Calculated properties

1. HfS2 in Fd-3m: r²SCAN+rVV10 lowest optical phonon frequency 52 cm^-1, highest phonon frequency at Γ with the non-analytical term correction 339 cm^-1
2. ZnBe2Br6 in Pmm2: r²SCAN+rVV10 lowest optical phonon frequency 35 cm^-1, highest phonon frequency at Γ with the non-analytical term correction 583 cm^-1, total width Δω of the hyperbolic spectral ranges 213 cm^-1
3. V2O5 in C2/c: r²SCAN+rVV10 lowest optical phonon frequency 58 cm^-1, highest phonon frequency at Γ with the non-analytical term correction 1005 cm^-1
4. Ba3Zr2S7 in I4/mmm: r²SCAN+rVV10 lowest optical phonon frequency 37 cm^-1, highest phonon frequency at Γ with the non-analytical term correction 432 cm^-1
5. TeO2 in P212121: r²SCAN+rVV10 lowest optical phonon frequency 56 cm^-1, highest phonon frequency at Γ with the non-analytical term correction 818 cm^-1, total width Δω of the hyperbolic spectral ranges 430 cm^-1
6. altaite (PbTe): r²SCAN+rVV10 lowest optical phonon frequency 35 cm^-1, highest phonon frequency at Γ with the non-analytical term correction 119 cm^-1
7. γ-In2S3: r²SCAN+rVV10 lowest optical phonon frequency -86 cm^-1, highest phonon frequency at Γ with the non-analytical term correction 323 cm^-1
8. Cu2ZrSI4 in I4/m: r²SCAN+rVV10 lowest optical phonon frequency -65 cm^-1, highest phonon frequency at Γ with the non-analytical term correction 358 cm^-1
9. LaIBr2 in P21/m: r²SCAN+rVV10 lowest optical phonon frequency 66 cm^-1, maximum phonon frequency ω_max 177 cm^-1
10. KLi5Se3 in Imm2: r²SCAN+rVV10 lowest optical phonon frequency 33 cm^-1, highest phonon frequency at Γ with the non-analytical term correction 528 cm^-1, total width Δω of the hyperbolic spectral ranges 249 cm^-1
11. LiAlO2 in P4/nmm: r²SCAN+rVV10 lowest optical phonon frequency 188 cm^-1, highest phonon frequency at Γ with the non-analytical term correction 981 cm^-1, total width Δω of the hyperbolic spectral ranges 474 cm^-1
12. galena (PbS) in Fm-3m: r²SCAN+rVV10 lowest optical phonon frequency 61 cm^-1, highest phonon frequency at Γ with the non-analytical term correction 225 cm^-1
13. Cs2NaTlF6 in Fm-3m: r2SCAN meta-GGA lowest optical phonon frequency 71 cm^-1, lowest IR-active phonon frequency 81 cm^-1, width of the range with a negative dielectric constant within the 30–330 cm⁻¹ window 82 cm^-1
14. HfNiH3 in Cmcm: r2SCAN meta-GGA lowest optical phonon frequency 91 cm^-1, ω_max(Γ) without LO-TO splitting 1364 cm^-1, vibrational frequency of hydrogen moving in phase with its own copies 1109 cm^-1
15. CaTaO2N in P212121: r²SCAN+rVV10 lowest optical phonon frequency 76 cm^-1, highest phonon frequency at Γ with the non-analytical term correction 1009 cm^-1, total width Δω of the hyperbolic spectral ranges 648 cm^-1, lowest IR-active phonon frequency 101 cm^-1
16. KBe2Br3Cl2 in C2: r²SCAN+rVV10 lowest optical phonon frequency 46 cm^-1, highest phonon frequency at Γ with the non-analytical term correction 645 cm^-1, total width Δω of the hyperbolic spectral ranges 222 cm^-1